Relaxed structures from a DFT study of interstitial Na at the threading edge (a-type) dislocation in GaN (P63mc)

They can include metastable forms and reference structures, such as a clean host or a free molecule. Learned potentials proposed many of the starting structures, and made any amorphous part.

The defect in the dipole's cell (Ga340N340Na, charge +1), relaxed in r2SCAN:
681
Lattice="27.1075 0 -0.0001 1.6682 27.6389 -0.0003 0 0 10.3674" pbc="T T T"
Ga 19.429 0.186 0.002
Ga 22.788 0.195 0.007
Ga 16.03 0.361 0.001
Ga 26.223 0.373 0.008
Ga 2.517 0.545 0.004
Ga 12.637 0.56 0
Ga 5.908 0.704 0.001
Ga 9.261 0.715 0
Ga 21.124 2.897 -0.001
Ga 24.448 2.943 0
Ga 0.722 3.095 0.001
Ga 4.136 3.289 0
Ga 7.594 3.474 -0.001
Ga 24.303 8.396 -0.001
Ga 27.418 8.505 0
Ga 22.722 11.145 0.001
Ga 25.787 11.223 0.002
Ga 21.193 13.912 0.001
Ga 24.247 13.932 0.005
Ga 27.252 14.136 0.003
Ga 22.712 16.597 0.004
Ga 25.728 16.802 0.012
Ga 1.569 17.141 0.008
Ga 4.594 17.326 0.002
Ga 27.034 19.846 0.027
Ga 2.981 20.035 0.01
Ga 6.087 20.147 0.002
Ga 9.214 20.172 -0.001
Ga 28.266 22.691 0.015
Ga 4.385 22.84 0.005
Ga 7.616 22.913 0
Ga 22.753 25.034 0.021
Ga 19.265 25.238 0.004
Ga 26.316 25.311 0.02
Ga 2.587 25.45 0.007
Ga 15.874 25.441 -0.001
Ga 5.934 25.593 0.002
Ga 9.242 25.645 0
Ga 24.152 19.176 0.228
Ga 25.263 22.704 0.22
N 21.168 8.382 1.947
N 24.303 8.401 1.947
N 18.043 8.452 1.945
N 27.418 8.517 1.946
N 14.958 8.604 1.942
N 3.352 8.735 1.938
N 11.947 8.822 1.93
N 6.181 9.142 1.891
N 9.134 9.206 1.881
N 19.658 11.201 1.939
N 22.721 11.16 1.94
N 25.776 11.243 1.941
N 16.632 11.358 1.938
N 1.675 11.452 1.939
N 13.642 11.566 1.934
N 4.607 11.769 1.923
N 10.709 11.84 1.917
N 7.65 11.926 1.915
N 21.202 13.937 1.932
N 24.235 13.961 1.935
N 18.205 14.106 1.934
N 27.225 14.172 1.94
N 15.225 14.325 1.935
N 3.081 14.454 1.936
N 12.247 14.541 1.93
N 6.117 14.626 1.931
N 9.198 14.652 1.929
N 22.719 16.645 1.92
N 19.757 16.826 1.927
N 25.693 16.877 1.942
N 16.796 17.084 1.936
N 1.545 17.164 1.945
N 4.579 17.342 1.941
N 13.796 17.274 1.936
N 7.66 17.417 1.938
N 10.746 17.392 1.937
N 21.335 19.497 1.9
N 18.436 19.824 1.93
N 2.979 20.047 1.949
N 15.412 20.004 1.938
N 12.332 20.125 1.942
N 6.085 20.152 1.946
N 9.214 20.177 1.944
N 20.556 22.438 1.947
N 17.277 22.66 1.948
N 14.053 22.811 1.95
N 19.435 0.151 1.972
N 22.788 0.156 1.974
N 16.036 0.324 1.965
N 26.212 0.329 1.968
N 2.509 0.507 1.966
N 12.64 0.527 1.963
N 5.904 0.68 1.969
N 9.259 0.693 1.968
N 17.813 2.929 1.962
N 21.124 2.874 1.963
N 24.445 2.913 1.964
N 0.719 3.06 1.963
N 14.45 3.088 1.961
N 4.133 3.252 1.967
N 11.044 3.294 1.965
N 7.592 3.463 1.98
N 19.518 5.631 1.956
N 22.769 5.614 1.956
N 16.255 5.725 1.956
N 26.044 5.679 1.958
N 2.266 5.836 1.962
N 12.941 5.898 1.959
N 5.682 6.104 1.972
N 9.526 6.178 1.969
N 24.108 19.566 1.992
N 27.038 19.866 1.953
N 25.039 22.508 2.004
N 28.24 22.666 1.962
N 4.382 22.827 1.956
N 7.614 22.904 1.953
N 10.836 22.897 1.952
N 22.764 24.986 1.992
N 19.273 25.199 1.969
N 26.282 25.245 1.977
N 2.575 25.413 1.965
N 15.877 25.412 1.959
N 5.928 25.569 1.962
N 9.239 25.627 1.961
N 12.542 25.571 1.959
Ga 19.457 2.015 2.592
Ga 22.786 2.017 2.594
Ga 16.094 2.167 2.591
Ga 26.169 2.166 2.595
Ga 2.465 2.344 2.596
Ga 12.703 2.368 2.593
Ga 5.894 2.535 2.599
Ga 9.29 2.552 2.597
Ga 21.137 4.721 2.591
Ga 17.864 4.777 2.589
Ga 24.418 4.758 2.592
Ga 0.638 4.893 2.593
Ga 14.553 4.926 2.588
Ga 4.027 5.084 2.598
Ga 11.167 5.131 2.593
Ga 7.579 5.324 2.633
Ga 19.583 7.472 2.591
Ga 22.741 7.454 2.592
Ga 25.9 7.517 2.593
Ga 16.446 7.564 2.59
Ga 1.919 7.656 2.595
Ga 13.355 7.719 2.59
Ga 4.951 7.867 2.595
Ga 10.36 7.93 2.589
Ga 21.178 10.214 2.592
Ga 24.272 10.233 2.593
Ga 18.098 10.288 2.591
Ga 15.066 10.446 2.588
Ga 27.344 10.35 2.594
Ga 3.249 10.569 2.59
Ga 12.077 10.658 2.583
Ga 6.168 10.936 2.587
Ga 9.162 10.985 2.583
Ga 19.658 13.023 2.589
Ga 22.724 12.979 2.592
Ga 25.787 13.065 2.593
Ga 16.648 13.194 2.586
Ga 1.684 13.285 2.59
Ga 13.666 13.406 2.584
Ga 4.645 13.579 2.59
Ga 10.696 13.645 2.586
Ga 7.665 13.721 2.587
Ga 21.192 15.739 2.589
Ga 24.263 15.766 2.592
Ga 18.2 15.932 2.585
Ga 27.257 15.999 2.592
Ga 15.234 16.165 2.584
Ga 3.115 16.277 2.594
Ga 6.14 16.439 2.591
Ga 12.239 16.363 2.587
Ga 9.198 16.466 2.589
Ga 22.75 18.424 2.597
Ga 19.783 18.634 2.58
Ga 25.659 18.716 2.613
Ga 16.857 18.924 2.585
Ga 1.512 18.995 2.599
Ga 13.835 19.106 2.586
Ga 4.562 19.167 2.594
Ga 7.657 19.241 2.59
Ga 10.759 19.218 2.588
Ga 18.782 21.633 2.58
Ga 26.655 21.663 2.598
Ga 15.607 21.83 2.581
Ga 2.805 21.871 2.587
Ga 6.021 21.98 2.589
Ga 9.224 22.007 2.588
Ga 12.418 21.955 2.585
Ga 20.931 24.259 2.599
Ga 24.593 24.25 2.614
Ga 17.504 24.483 2.587
Ga 28.035 24.495 2.587
Ga 14.166 24.643 2.586
Ga 4.293 24.658 2.591
Ga 7.598 24.739 2.59
Ga 10.876 24.733 2.588
Ga 22.778 26.887 2.596
Ga 19.357 27.046 2.592
Ga 26.211 27.074 2.594
Ga 2.517 27.248 2.594
Ga 15.956 27.248 2.59
Ga 5.909 27.41 2.593
Ga 12.584 27.415 2.59
Ga 9.252 27.473 2.592
Ga 7.676 8.436 2.714
Ga 21.747 21.154 2.702
N 21.139 4.732 4.549
N 17.868 4.79 4.548
N 24.418 4.775 4.55
N 14.562 4.944 4.548
N 19.587 7.471 4.538
N 22.741 7.456 4.539
N 25.894 7.517 4.538
N 1.903 7.65 4.533
N 16.457 7.558 4.534
N 13.38 7.705 4.527
N 4.923 7.844 4.523
N 10.401 7.9 4.515
N 7.685 8.144 4.51
N 21.178 10.206 4.533
N 24.276 10.226 4.534
N 18.095 10.275 4.531
N 27.352 10.337 4.533
N 15.062 10.426 4.529
N 3.262 10.551 4.528
N 12.072 10.638 4.522
N 6.186 10.891 4.505
N 9.151 10.946 4.498
N 19.65 13.008 4.526
N 22.727 12.969 4.529
N 25.802 13.05 4.53
N 16.636 13.174 4.527
N 1.705 13.265 4.53
N 13.653 13.384 4.526
N 4.664 13.556 4.521
N 10.683 13.623 4.517
N 7.669 13.7 4.514
N 21.185 15.722 4.518
N 24.275 15.746 4.525
N 18.192 15.915 4.522
N 27.278 15.977 4.53
N 15.224 16.144 4.528
N 3.128 16.259 4.532
N 12.229 16.345 4.526
N 6.146 16.425 4.527
N 9.195 16.452 4.525
N 22.733 18.381 4.503
N 19.799 18.625 4.507
N 25.69 18.669 4.536
N 16.865 18.905 4.529
N 1.509 18.981 4.542
N 13.835 19.092 4.532
N 4.561 19.158 4.538
N 7.656 19.234 4.535
N 10.757 19.209 4.533
N 21.942 21.233 4.55
N 18.82 21.635 4.537
N 15.619 21.828 4.539
N 2.8 21.871 4.547
N 6.016 21.984 4.545
N 9.223 22.01 4.543
N 12.421 21.955 4.541
N 10.877 24.746 4.55
N 19.458 2.034 4.557
N 22.79 2.036 4.559
N 16.095 2.194 4.553
N 26.168 2.194 4.555
N 2.464 2.376 4.558
N 12.704 2.396 4.556
N 5.895 2.558 4.567
N 9.29 2.572 4.566
N 0.632 4.916 4.55
N 4.023 5.112 4.559
N 11.174 5.155 4.556
N 7.586 5.333 4.591
N 26.677 21.659 4.556
N 20.938 24.281 4.569
N 24.585 24.3 4.575
N 17.514 24.499 4.553
N 28.032 24.519 4.559
N 4.289 24.677 4.554
N 14.171 24.658 4.55
N 7.597 24.754 4.551
N 22.78 26.903 4.572
N 19.359 27.075 4.558
N 26.208 27.105 4.56
N 2.516 27.279 4.557
N 15.958 27.275 4.554
N 5.909 27.435 4.558
N 12.584 27.436 4.556
N 9.252 27.492 4.557
Ga 20.573 22.438 5.145
Ga 19.429 0.186 5.185
Ga 22.789 0.192 5.189
Ga 16.03 0.361 5.184
Ga 26.219 0.369 5.189
Ga 2.516 0.544 5.186
Ga 12.637 0.56 5.183
Ga 5.908 0.704 5.185
Ga 9.261 0.715 5.183
Ga 21.124 2.896 5.182
Ga 24.448 2.943 5.184
Ga 17.809 2.955 5.181
Ga 0.721 3.094 5.184
Ga 14.449 3.119 5.179
Ga 4.136 3.289 5.183
Ga 11.043 3.328 5.179
Ga 7.594 3.474 5.183
Ga 19.519 5.64 5.179
Ga 22.768 5.626 5.18
Ga 16.259 5.735 5.175
Ga 26.041 5.694 5.179
Ga 2.262 5.851 5.175
Ga 12.947 5.91 5.169
Ga 5.686 6.129 5.17
Ga 9.519 6.213 5.164
Ga 18.044 8.443 5.18
Ga 21.167 8.377 5.182
Ga 24.303 8.396 5.183
Ga 27.418 8.505 5.183
Ga 14.963 8.587 5.178
Ga 3.35 8.715 5.182
Ga 11.959 8.799 5.175
Ga 6.22 9.086 5.162
Ga 9.112 9.151 5.154
Ga 22.722 11.145 5.184
Ga 19.651 11.184 5.182
Ga 25.787 11.224 5.185
Ga 16.622 11.336 5.178
Ga 1.691 11.428 5.182
Ga 13.634 11.541 5.175
Ga 4.633 11.739 5.176
Ga 10.693 11.811 5.172
Ga 7.656 11.901 5.172
Ga 21.194 13.914 5.184
Ga 24.246 13.934 5.187
Ga 18.189 14.083 5.178
Ga 27.249 14.141 5.185
Ga 15.209 14.298 5.176
Ga 3.107 14.428 5.183
Ga 12.231 14.517 5.177
Ga 6.131 14.607 5.179
Ga 9.195 14.635 5.177
Ga 22.717 16.604 5.194
Ga 19.746 16.808 5.173
Ga 25.714 16.818 5.195
Ga 1.567 17.14 5.19
Ga 16.783 17.057 5.176
Ga 4.593 17.326 5.185
Ga 13.784 17.252 5.179
Ga 7.664 17.405 5.182
Ga 10.74 17.377 5.18
Ga 21.355 19.514 5.152
Ga 18.446 19.804 5.173
Ga 27.039 19.843 5.214
Ga 2.981 20.037 5.191
Ga 15.414 19.989 5.179
Ga 6.087 20.147 5.186
Ga 12.331 20.116 5.181
Ga 9.214 20.172 5.182
Ga 17.282 22.664 5.164
Ga 28.263 22.694 5.188
Ga 4.385 22.84 5.185
Ga 14.054 22.817 5.177
Ga 7.616 22.913 5.183
Ga 10.836 22.904 5.181
Ga 22.749 25.032 5.207
Ga 19.267 25.238 5.187
Ga 26.305 25.294 5.202
Ga 2.584 25.45 5.188
Ga 15.875 25.441 5.182
Ga 5.933 25.593 5.185
Ga 9.241 25.645 5.183
Ga 12.541 25.591 5.182
Ga 24.121 19.31 5.314
Ga 25.172 22.623 5.28
N 16.032 0.329 7.148
N 2.512 0.51 7.149
N 12.638 0.53 7.147
N 17.813 2.929 7.146
N 21.123 2.874 7.146
N 24.445 2.913 7.148
N 0.72 3.062 7.147
N 14.449 3.09 7.144
N 11.043 3.295 7.149
N 19.518 5.63 7.139
N 22.769 5.614 7.14
N 16.255 5.725 7.14
N 26.044 5.679 7.142
N 2.267 5.836 7.145
N 12.94 5.899 7.142
N 21.168 8.381 7.13
N 24.303 8.401 7.131
N 18.043 8.451 7.129
N 27.418 8.516 7.13
N 14.957 8.603 7.126
N 3.353 8.734 7.121
N 11.947 8.822 7.113
N 6.181 9.142 7.075
N 9.133 9.206 7.065
N 19.658 11.199 7.122
N 22.721 11.159 7.124
N 25.777 11.242 7.124
N 16.63 11.355 7.122
N 1.676 11.45 7.122
N 13.642 11.565 7.117
N 4.607 11.769 7.107
N 10.709 11.84 7.101
N 7.65 11.926 7.098
N 21.201 13.934 7.115
N 24.235 13.959 7.119
N 18.201 14.099 7.117
N 27.227 14.167 7.122
N 15.224 14.324 7.119
N 3.081 14.453 7.12
N 12.246 14.54 7.114
N 6.117 14.626 7.114
N 9.198 14.652 7.112
N 22.718 16.644 7.11
N 19.746 16.806 7.106
N 25.698 16.859 7.124
N 16.792 17.082 7.119
N 1.546 17.164 7.129
N 4.58 17.342 7.124
N 13.794 17.274 7.119
N 7.66 17.416 7.122
N 10.745 17.392 7.12
N 21.299 19.446 7.068
N 24.122 19.531 7.126
N 18.423 19.824 7.118
N 27.047 19.87 7.143
N 2.983 20.049 7.132
N 15.403 20.006 7.121
N 12.328 20.125 7.125
N 6.086 20.152 7.129
N 9.213 20.177 7.127
N 20.425 22.482 7.097
N 25.115 22.549 7.108
N 17.226 22.677 7.12
N 28.282 22.688 7.139
N 4.392 22.83 7.138
N 14.037 22.815 7.131
N 7.616 22.905 7.136
N 10.831 22.899 7.134
N 2.582 25.421 7.148
N 15.87 25.42 7.142
N 5.931 25.571 7.145
N 9.239 25.628 7.144
N 12.539 25.574 7.143
N 19.435 0.152 7.156
N 22.788 0.155 7.157
N 26.216 0.334 7.15
N 5.905 0.682 7.152
N 9.259 0.695 7.152
N 4.134 3.254 7.151
N 7.592 3.464 7.163
N 5.682 6.105 7.156
N 9.525 6.178 7.153
N 22.764 24.978 7.179
N 19.262 25.212 7.153
N 26.299 25.26 7.161
Ga 26.73 21.698 7.738
Ga 19.458 2.015 7.775
Ga 22.785 2.018 7.777
Ga 16.093 2.171 7.775
Ga 26.17 2.169 7.778
Ga 2.466 2.346 7.78
Ga 12.702 2.37 7.777
Ga 5.894 2.536 7.782
Ga 9.29 2.553 7.78
Ga 21.137 4.721 7.775
Ga 17.864 4.777 7.773
Ga 24.418 4.759 7.775
Ga 0.638 4.894 7.777
Ga 14.553 4.927 7.772
Ga 4.028 5.085 7.782
Ga 11.167 5.132 7.777
Ga 7.579 5.324 7.817
Ga 19.583 7.472 7.775
Ga 22.741 7.454 7.776
Ga 25.9 7.516 7.777
Ga 16.446 7.564 7.774
Ga 1.919 7.656 7.778
Ga 13.355 7.719 7.773
Ga 4.951 7.867 7.779
Ga 10.36 7.93 7.772
Ga 21.178 10.213 7.776
Ga 24.273 10.232 7.777
Ga 18.098 10.287 7.774
Ga 27.344 10.349 7.777
Ga 15.065 10.444 7.772
Ga 3.25 10.569 7.773
Ga 12.076 10.658 7.767
Ga 6.168 10.936 7.771
Ga 9.162 10.985 7.766
Ga 19.657 13.021 7.773
Ga 22.724 12.977 7.775
Ga 25.787 13.063 7.776
Ga 16.645 13.19 7.77
Ga 1.686 13.282 7.774
Ga 13.665 13.405 7.768
Ga 4.646 13.579 7.774
Ga 10.695 13.645 7.77
Ga 7.665 13.72 7.771
Ga 21.19 15.735 7.771
Ga 24.262 15.761 7.777
Ga 18.19 15.921 7.769
Ga 27.263 15.991 7.774
Ga 15.23 16.164 7.768
Ga 3.116 16.276 7.777
Ga 6.14 16.439 7.775
Ga 12.237 16.363 7.771
Ga 9.197 16.466 7.772
Ga 22.753 18.428 7.764
Ga 19.749 18.598 7.769
Ga 25.67 18.689 7.763
Ga 16.842 18.92 7.769
Ga 1.519 18.994 7.785
Ga 13.828 19.104 7.77
Ga 4.565 19.166 7.777
Ga 7.657 19.24 7.774
Ga 10.757 19.217 7.772
Ga 18.685 21.649 7.771
Ga 15.579 21.833 7.767
Ga 2.827 21.872 7.772
Ga 6.027 21.981 7.773
Ga 9.222 22.007 7.772
Ga 12.409 21.955 7.769
Ga 20.91 24.268 7.785
Ga 24.635 24.275 7.764
Ga 17.492 24.493 7.77
Ga 28.051 24.51 7.772
Ga 14.161 24.647 7.77
Ga 4.297 24.661 7.774
Ga 7.599 24.74 7.774
Ga 10.875 24.734 7.772
Ga 22.777 26.885 7.779
Ga 19.353 27.054 7.776
Ga 26.216 27.086 7.776
Ga 2.521 27.254 7.778
Ga 15.952 27.253 7.774
Ga 5.91 27.412 7.777
Ga 12.582 27.417 7.774
Ga 9.252 27.474 7.776
Ga 7.676 8.436 7.898
Ga 21.401 21.111 7.861
Na 24 21.289 8.542
N 21.88 21.231 9.647
N 19.459 2.033 9.741
N 22.789 2.037 9.742
N 16.095 2.194 9.737
N 26.169 2.196 9.739
N 2.465 2.376 9.742
N 12.704 2.396 9.74
N 9.29 2.572 9.75
N 21.139 4.733 9.733
N 17.868 4.79 9.732
N 24.418 4.775 9.733
N 0.632 4.916 9.734
N 14.562 4.944 9.731
N 4.024 5.112 9.743
N 11.174 5.155 9.74
N 19.587 7.471 9.722
N 22.741 7.456 9.723
N 25.894 7.518 9.722
N 1.904 7.65 9.716
N 16.457 7.558 9.718
N 13.38 7.705 9.711
N 4.923 7.844 9.707
N 10.401 7.9 9.699
N 7.685 8.144 9.693
N 21.177 10.206 9.717
N 24.276 10.226 9.718
N 18.094 10.275 9.715
N 27.353 10.336 9.717
N 15.062 10.426 9.713
N 3.263 10.55 9.711
N 12.072 10.638 9.706
N 6.186 10.891 9.688
N 9.152 10.946 9.682
N 19.649 13.008 9.71
N 22.727 12.969 9.713
N 25.803 13.049 9.714
N 16.637 13.174 9.711
N 1.707 13.262 9.713
N 13.653 13.384 9.71
N 4.665 13.556 9.705
N 10.683 13.623 9.701
N 7.669 13.7 9.698
N 21.181 15.72 9.7
N 24.276 15.744 9.709
N 18.193 15.916 9.707
N 27.287 15.97 9.712
N 15.224 16.144 9.711
N 3.129 16.26 9.715
N 12.229 16.345 9.71
N 6.147 16.425 9.711
N 9.195 16.452 9.709
N 22.744 18.387 9.681
N 19.809 18.627 9.696
N 25.695 18.662 9.701
N 16.867 18.905 9.712
N 1.507 18.984 9.727
N 13.836 19.092 9.716
N 4.561 19.158 9.721
N 7.656 19.234 9.719
N 10.757 19.209 9.717
N 18.813 21.64 9.728
N 26.652 21.668 9.721
N 15.618 21.829 9.726
N 2.799 21.871 9.732
N 6.016 21.984 9.73
N 9.222 22.01 9.727
N 12.421 21.955 9.726
N 24.592 24.285 9.743
N 17.512 24.498 9.737
N 28.035 24.517 9.744
N 4.289 24.676 9.738
N 10.877 24.746 9.734
N 14.17 24.658 9.734
N 7.597 24.753 9.735
N 19.359 27.075 9.743
N 26.209 27.112 9.742
N 2.516 27.279 9.742
N 15.958 27.276 9.738
N 5.91 27.435 9.742
N 12.584 27.436 9.74
N 9.252 27.492 9.741
N 5.895 2.558 9.75
N 7.586 5.333 9.774
N 20.938 24.278 9.753
N 22.782 26.902 9.755
Ga 9.519 6.213 10.348
Ga 6.221 9.086 10.346
Ga 9.112 9.151 10.338
Ga 17.81 2.955 10.364
Ga 14.449 3.119 10.364
Ga 11.043 3.328 10.363
Ga 19.519 5.64 10.363
Ga 22.768 5.626 10.364
Ga 16.259 5.735 10.359
Ga 26.041 5.694 10.363
Ga 2.262 5.851 10.359
Ga 12.947 5.91 10.352
Ga 5.687 6.128 10.354
Ga 18.044 8.443 10.364
Ga 21.167 8.377 10.365
Ga 14.963 8.587 10.362
Ga 3.35 8.714 10.366
Ga 11.959 8.799 10.359
Ga 19.651 11.184 10.366
Ga 16.622 11.336 10.363
Ga 1.692 11.427 10.366
Ga 13.634 11.541 10.359
Ga 4.634 11.739 10.359
Ga 10.693 11.811 10.355
Ga 7.656 11.901 10.355
Ga 18.189 14.083 10.363
Ga 15.209 14.298 10.36
Ga 3.107 14.428 10.366
Ga 12.232 14.517 10.361
Ga 6.131 14.607 10.363
Ga 9.195 14.635 10.361
Ga 19.746 16.81 10.364
Ga 16.783 17.057 10.361
Ga 13.784 17.252 10.363
Ga 7.664 17.405 10.366
Ga 10.74 17.377 10.364
Ga 21.369 19.516 10.355
Ga 18.448 19.802 10.359
Ga 15.415 19.988 10.364
Ga 12.332 20.116 10.365
Ga 20.576 22.443 10.36
Ga 17.28 22.666 10.363
Ga 14.053 22.818 10.364
Ga 10.836 22.904 10.366
Ga 12.541 25.591 10.366
